Calculated properties

Task: estimate the r2SCAN result for orthorhombic MnNiRhPt in Pmmm.
Answer: size of the spin moment per manganese atom with spin-orbit interaction included 3.79 μ_B, size of the spin moment per nickel atom with spin-orbit interaction included 0.83 μ_B, size of the spin moment per platinum atom with spin-orbit interaction included 0.17 μ_B and total spin moment (SOC included) 1.28 μB per formula unit